DFT results

DFT-PBEsol run on rhombohedral PbMoF6 [R-3] finished: enthalpy of formation = -2.4 eV atom⁻¹
r2SCAN+rVV10 run on monoclinic ordered Pd2In0.5Ga0.5Al2 [C2/m] finished: enthalpy of formation = -0.7 eV atom⁻¹
DFT-PBEsol run on tetragonal CdSn4S5 [I4] finished: enthalpy of formation = -0.5 eV atom⁻¹
SCAN run on trigonal Ge3Si2C [P3m1] (remark: doubtful: it includes the strain energy of another functional's geometry) finished: enthalpy of formation = 0.3 eV atom⁻¹
MS1 run on rhombohedral Ag3AuS2 [R-3m] finished: enthalpy of formation = 0.0 eV atom⁻¹
vdW-DF2 run on InBiTe2 [R3m] finished: enthalpy of formation = -0.3 eV atom⁻¹
vdW-DF-cx run on cubic HfRuAl2 [F-43m] finished: enthalpy of formation = -0.5 eV atom⁻¹
DFT-r2SCAN run on Nb4GaSi [I422] finished: enthalpy of formation = -0.5 eV atom⁻¹